We ran DFT (r2SCAN) on DyCuW$_2$O$_8$ (No. 2) and found that its modulus of elasticity in shear is 50.4 GPa, its modulus of elasticity in tension is 129 GPa, its negative ratio of transverse to axial strain is 0.28, its ρ is 7.78 g/cm^3, its B is 86.7 GPa and its Ranganathan–Ostoja-Starzewski anisotropy index is 1.4.

When RbLi2InCl6 (R-3) is calculated with r2SCAN+rVV10, the rubidium electric field gradient (V$_{zz}$) is -4.21 ×10²¹ V/m², the η of the EFG at Rb is 0.00, the absolute value of the nuclear quadrupole coupling constant of rubidium is 13.6 MHz, the max. NQR freq. (Rb) is 6.80 MHz, the lithium electric field gradient (V$_{zz}$) is 0.006 ×10²¹ V/m² and the η of the EFG at Li is 0.00.

When C$_{14}$H$_{14}$B$_2$N$_2$O$_{12}$Pt (No. 2) is calculated with r2SCAN+rVV10, the cohesive energy with SOC is 5.18 eV/atom.

We ran DFT (r2SCAN) on 119Sn Mössbauer spectroscopy of Ca$_2$Pd$_3$ZnSn$_4$ (No. 115) and found that its mean IS (vs. CaSnO$_3$ or SnO$_2$) is 1.81 mm/s.

We ran DFT (r2SCAN) on Hf$_2$ON$_2$ (No. 1) and found that its Pugh's ductility index (B/G) is 2.08, its longitudinal sound velocity v$_L$ is 5.95 km/s, its speed of sound (transverse waves) is 3.22 km/s, its average speed of sound is 3.60 km/s, its Debye temp. is 459 K and its theoretical minimum κ$_L$ is 1.3 W/(m K).

When PtGa$_8$O$_8$ (No. 225) is calculated with DFT (r2SCAN), the oxygen 2p occupation number per atom is 4.9 and the centroid of the occupied O 2p PDOS (E$_{VBM}$ = 0) is -4.27 eV.

We ran DFT (r2SCAN) on Ca$_2$NbIr$_3$ (No. 194) and found that its R(450 nm) is 52 %, its R(550 nm) is 54 %, its R(633 nm) is 56 % and its R(650 nm) is 56 %.

When RbBa$_2$SbO$_5$ (No. 71) is calculated with DFT (r2SCAN), the rubidium 4p occupation number per atom is 6.0, the centroid of the occupied Rb 4p PDOS (E$_{VBM}$ = 0) is -9.65 eV, the barium 5p occupation number per atom is 5.9, the centroid of the occupied Ba 5p PDOS (E$_{VBM}$ = 0) is -10.73 eV, the antimony 5s occupation number per atom is 0.7 and the centroid of the occupied Sb 5s PDOS (E$_{VBM}$ = 0) is -7.31 eV.

When Ti2Nb4In3C3 (C2/c) is calculated with DFT (r2SCAN), the titanium 3d occupation number per atom is 2.8, the centre of gravity of the occupied Ti 3d states with respect to the Fermi energy is -2.46 eV, the niobium 4d occupation number per atom is 4.1, the centre of gravity of the occupied Nb 4d states with respect to the Fermi energy is -3.13 eV, the indium 5s occupation number per atom is 1.1 and the centre of gravity of the occupied In 5s states with respect to the Fermi energy is -5.90 eV.

We ran DFT (r2SCAN) on SrPdGaSn (R3m) and found that its strontium electric field gradient (V$_{zz}$) is -2.88 ×10²¹ V/m², its η of the EFG at Sr is 0.00, its absolute value of the nuclear quadrupole coupling constant of strontium is 21.2 MHz, its max. NQR freq. (Sr) is 3.54 MHz, its palladium electric field gradient (V$_{zz}$) is 4.14 ×10²¹ V/m² and its η of the EFG at Pd is 0.00.

We ran r2SCAN with spin–orbit coupling on HfO$_2$ (No. 61) and found that its magnitude of the valence-band spin splitting is 0.00 meV, its spin-splitting parameter α of the valence band is 0.00 eV Å, its conduction band spin-splitting energy is 0.00 meV and its linear spin-splitting coefficient of the conduction band is 0.00 eV Å.

When scheelite-type BaWO4 (I41/a) is calculated with DFT (r2SCAN), the electron effective mass is 2.60 m₀.

When Cu$_2$MnO$_5$ (No. 12) is calculated with r2SCAN+U, the E_above_hull is 192 meV atom⁻¹ and the ρ is 4.25 g/cm^3.

When Li3Ce2AgS6 (C2/m) is calculated with DFT (r2SCAN), the electron effective mass m$_e$* along the b direction is 13 m₀.

When YScPd$_4$Al$_2$ (No. 187) is calculated with DFT (r2SCAN), the position of the reflectivity dip is 530 nm and the dip reflectance is 32 %.

We ran hybrid DFT (HSE06) on BiCoPaO$_5$ (No. 15) and found that its calculated band gap is 2.68 eV.

We ran r2SCAN+rVV10 on Rb$_8$I$_3$BrCl$_4$ (No. 166) and found that its shortest Rb–Cl bond length is 3.30 Å, its shortest Rb–Br bond length is 3.50 Å and its shortest Rb–I bond length is 3.57 Å.

We ran r2SCAN shifted to the HSE06 gap on Ba8Sr3CaW4O24 (P-1) and found that its direct optical absorption onset E$_{onset}$ at 1 μm⁻¹ is 4.76 eV, its calculated absorption threshold measured from the band-gap energy is 0.40 eV, its direct optical absorption onset E$_{onset}$ at 10 μm⁻¹ is 4.94 eV, its direct optical absorption coefficient α at λ = 589 nm is 0.00 per μm and its ideal PCE at 0.5 μm absorber thickness (direct transitions only) is 0.0 %.

When Mn2Pd5Pt5 (C2/m) is calculated with DFT (r2SCAN), the manganese 3d occupation number per atom is 5.4, the centre of gravity of the occupied Mn 3d states with respect to the Fermi energy is -2.88 eV, the palladium 4d occupation number per atom is 9.3, the centre of gravity of the occupied Pd 4d states with respect to the Fermi energy is -2.83 eV, the platinum 5d occupation number per atom is 9.0 and the centre of gravity of the occupied Pt 5d states with respect to the Fermi energy is -3.16 eV.

We ran DFT (r2SCAN) on YSc$_5$P$_6$ (No. 12) and found that its Drude plasma frequency is 2.53 eV, its RMS Fermi velocity is 6.98 ×10⁵ m/s, its electrical resistivity times electron MFP is 54.6 ×10⁻¹⁶ Ω m², its minimum unscreened plasma frequency is 2.50 eV, its largest principal plasma frequency is 2.55 eV and its best-axis ρλ is 53.3 ×10⁻¹⁶ Ω m².

We ran DFT (r2SCAN) on 193Ir Mössbauer spectroscopy of Hf$_2$IrCu (No. 123) and found that its Ir isomer shift relative to Ir metal is 1.78 mm/s.

We ran DFT (r2SCAN) on Ba$_2$EuPuO$_6$ (No. 14) and found that its Eu-site μ$_{spin}$ magnitude (incl. SOC) is 5.93 Bohr magnetons and its Pu-site μ$_{spin}$ magnitude (incl. SOC) is 2.53 Bohr magnetons.

When LaNiAl (No. 14) is calculated with DFT (r2SCAN), the absorptive part of the interband relative permittivity at 0.5 eV is 59, the absorptive part of the interband relative permittivity at 0.75 eV is 43, the absorptive part of the interband relative permittivity at 1 eV is 37, the absorptive part of the interband relative permittivity at 1.25 eV is 27, the absorptive part of the interband relative permittivity at 1.5 eV is 21 and the absorptive part of the interband relative permittivity at 2 eV is 20.

We ran r2SCAN+rVV10 on BaAgP (P-6m2) and found that its dE_g/dP is -1.9 meV/GPa, its calculated volume deformation potential of the band gap a$_V$ is 0.11 eV, its calculated a$_V$ (lowest direct gap) is -3.32 eV and its B is 57.8 GPa.

We ran DFT (r2SCAN) on SrPd2Al10 (Cmcm) and found that its density of states at the Fermi level is 0.36 per eV per atom.

We ran r2SCAN+rVV10 on Hf$_2$Te$_3$ (No. 2) and found that its maximum ρλ over the transport axes is 71.7 ×10⁻¹⁶ Ω m².

We ran DFT (r2SCAN) on ZrPdAl2 (P4/mmm) and found that its enthalpy of formation is -0.73 eV/atom.

We ran r2SCAN with spin–orbit coupling on C$_{16}$H$_{13}$Cl$_2$FN$_2$OS (No. 2) and found that its magnitude of the valence-band spin splitting is 0.00 meV, its spin-splitting parameter α of the valence band is 0.00 eV Å, its conduction band spin-splitting energy is 0.00 meV and its linear spin-splitting coefficient of the conduction band is 0.00 eV Å.

When BaIrSn (No. 12) is calculated with DFT (r2SCAN), the average volume per atom is 28.8 Å3/atom.

When LaYCo$_2$Ge$_4$ (No. 38) is calculated with DFT (r2SCAN) (remark: metallic, and in good metals electrons carry most of the heat), the Pugh's ductility index (B/G) is 2.06, the longitudinal sound velocity v$_L$ is 4.86 km/s, the speed of sound (transverse waves) is 2.64 km/s, the average speed of sound is 2.94 km/s, the Debye temp. is 332 K and the theoretical minimum κ$_L$ is 0.81 W/(m K).

We ran DFT (r2SCAN) on 193Ir Mössbauer spectroscopy of CdIrF$_6$ (No. 148) and found that its Ir isomer shift relative to Ir metal is -1.77 mm/s.

We ran DFT (r2SCAN) on Fe2TiSn (P4/mmm) and found that its enthalpy of formation is -0.08 eV/atom.